Calculated properties

According to PET-OMat-S (machine-learned potential), Pb3Cu2SSe4 (space group R3m) (remark: without LO-TO splitting) has an ω_max(Γ) of 197 cm-1.

According to GGA-PBEsol, MgGa₂SnN₄ (space group No. 25) (remark: without LO-TO splitting) has an ω_max(Γ) of 677 cm-1.

According to SevenNet-l3i5 (machine-learned potential), MgSn3S2Se2 (space group R-3m) (remark: without LO-TO splitting) has an ω_max(Γ) of 222 cm-1.

According to MACE-MPA-0 (machine-learned potential), Rh₃NiGa₂ (space group No. 164) (remark: without LO-TO splitting) has an ω_max(Γ) of 206 cm-1.

At the GGA-PBEsol level, LiZrPtIn (space group No. 129) (remark: without LO-TO splitting) shows an ω_max(Γ) of 357 cm-1.

At the r²SCAN+D3(BJ) level, octafluoronaphthalene (C₁₀F₈) (at 0.5 GPa) (remark: without LO-TO splitting) shows an ω_max(Γ) of 1689 cm-1.

According to LDA, CrAs₂ (space group No. 187) (remark: without LO-TO splitting) has an ω_max(Γ) of 356 cm-1.

At the r²SCAN level, TaTi₅Co₂ (space group No. 115) (remark: without LO-TO splitting) shows an ω_max(Γ) of 320 cm-1.

At the MEAM (force field) level, Fe2Mn (space group P-3m1) (remark: without LO-TO splitting) shows an ω_max(Γ) of 256 cm-1.

At the GGA-PBEsol level, Pt₂Ni₂GeSi (space group No. 99) (remark: without LO-TO splitting) shows an ω_max(Γ) of 434 cm-1.

At the SevenNet-l3i5 (machine-learned potential) level, BaSr₃Au₄Pb₄ (space group No. 12) (remark: without LO-TO splitting) shows an ω_max(Γ) of 106 cm-1.

At the SevenNet-l3i5 (machine-learned potential) level, Ba₂MnGa₂O₆ (space group No. 166) (remark: without LO-TO splitting) shows an ω_max(Γ) of 712 cm-1.

At the GGA-PBEsol level, Cd₃HgSeTe₃ (space group No. 156) (remark: without LO-TO splitting) shows an ω_max(Γ) of 180 cm-1.

At the MACE-MPA-0 (machine-learned potential) level, BaAs (space group No. 194) (remark: without LO-TO splitting) shows an ω_max(Γ) of 112 cm-1.

According to rVV10, C₁₈H₁₀F₂N₂O₄ (space group No. 14) (at 2 GPa) (remark: without LO-TO splitting) has an ω_max(Γ) of 3185 cm-1.

According to GGA-PBEsol, Ca2RuZnO6 (space group I4/m) (remark: without LO-TO splitting) has an ω_max(Γ) of 742 cm-1.

According to SG4, AgLi₂IrH₆ (space group No. 164) (remark: without LO-TO splitting) has an ω_max(Γ) of 2042 cm-1.

According to GGA-PBEsol, a two-dimensional (2D) nanosheet of B₂NP (remark: without LO-TO splitting) has an ω_max(Γ) of 1181 cm-1.

At the optPBE-vdW level, Rb₂MgCl₂Br₂ (space group No. 139) (remark: without LO-TO splitting) shows an ω_max(Γ) of 253 cm-1.

At the PET-OMat-S+D3(BJ) (machine-learned potential) level, Mg₂SbAs₃ (space group No. 36) (remark: without LO-TO splitting) shows an ω_max(Γ) of 291 cm-1.

According to GGA-PBEsol, Eu₃Bi₂ (space group No. 167) (remark: without LO-TO splitting) has an ω_max(Γ) of 115 cm-1.

According to MACE-MPA-0 (machine-learned potential), SnHgZn2Te2Se2 (space group P1) (remark: without LO-TO splitting) has an ω_max(Γ) of 197 cm-1.

At the PET-MAD-S 1.6+D3(BJ) (machine-learned potential) level, C₆H₈I₄Hg₂N₂ (space group No. 2) (remark: without LO-TO splitting) shows an ω_max(Γ) of 3146 cm-1.

At the MACE-MPA-0 (machine-learned potential) level, CsErO₂ (space group No. 166) (remark: without LO-TO splitting) shows an ω_max(Γ) of 444 cm-1.